We ran r2SCAN meta-GGA on Sr2SiS4 (space group P2_1) and found that its ΔHf is -1.82 eV/atom.
When Zr4Al2S (space group R-3m) is calculated with r2SCAN meta-GGA, the ΔHf is -0.54 eV/atom.
We ran HSE06+D3 on ordered In0.75Ga1.25O3 (space group Ia-3d) and found that its ΔHf is -1.86 eV/atom.
When CsCd(NO3)Cl2 (space group P6_3/mmc) is calculated with r2SCAN+rVV10, the ΔHf is -1.22 eV/atom.
We ran r2SCAN+rVV10 on CdGaAsS (space group R3m) and found that its ΔHf is -0.60 eV/atom.
We ran r2SCAN meta-GGA on KBaBiWO6 (space group F-43m) and found that its ΔHf is -2.28 eV/atom.
We ran r2SCAN meta-GGA on Y2MoO5 (space group Pnma) and found that its ΔHf is -3.16 eV/atom.
We ran r2SCAN meta-GGA on RaZn(CO3)2 (space group R-3) and found that its ΔHf is -1.96 eV/atom.
We ran r2SCAN+U+rVV10 on Sm2MnTiO6 (space group P2_1/c) and found that its ΔHf is -3.40 eV/atom.
We ran r2SCAN+rVV10 on Ag2InTe3 (space group C2/m) and found that its ΔHf is -0.17 eV/atom.
We ran DFT (PBEsol) on VCrGeC (space group P-3m1) and found that its ΔHf is -0.36 eV/atom.
We ran r2SCAN+U on magnesium bismuthate (space group P4_2/mnm) and found that its ΔHf is -1.49 eV/atom.
We ran r2SCAN meta-GGA on Cr7TiO12 (space group P1) and found that its ΔHf is -2.51 eV/atom.
We ran r2SCAN meta-GGA on YFe2Al (space group Pmma) and found that its ΔHf is -0.24 eV/atom.
We ran r2SCAN+rVV10 on neodymium bismuthide (space group Fm-3m) and found that its ΔHf is -1.22 eV/atom. In the lab, it shows a formation enthalpy of -53.2 kcal/mol (NaCl type).
When ScHf5N4 (space group C2/m) is calculated with DFT (PBEsol), the ΔHf is -1.57 eV/atom.